Simulation summary

alpha-GaN, V_N-Fe_Ga pair, charge +1, spin 5/2, about Cs symmetry, nucleus: Ga with 3 N at 1.92 Å, 3.23 Å from the atom with the most spin by DD-PBE0 on HSE06 geometries → ⁶⁹Ga quadrupolar coupling constant CQ 58.3 MHz, spin density integrated over the atom's Voronoi cell 0.035 electrons
monoclinic Ga₂O₃, Cr_Ga defect, charge 0, spin 3/2, on the Ga site with 6 O at a mean 2.00 Å, about Cs symmetry, nucleus: Ga with 4 O at 1.83 to 1.87 Å, 3.35 Å from the atom with the most spin, mean of 2 alike by DD-PBE0 on HSE06 geometries → ⁶⁹Ga quadrupolar coupling constant CQ 15.2 MHz, spin density integrated over the atom's Voronoi cell 0.003 electrons
ZnGaInO₄ (space group P2/m), Mn_Ga defect, Ga and Zn ordered in rows, charge 0, spin 2, about Cs symmetry, nucleus: Ga with 5 O at 1.87 to 2.18 Å, 3.33 Å from the atom with the most spin, mean of 2 alike by r2SCAN on HSE06 geometries → ⁶⁹Ga quadrupolar coupling constant CQ 11.2 MHz, spin density integrated over the atom's Voronoi cell 0.006 electrons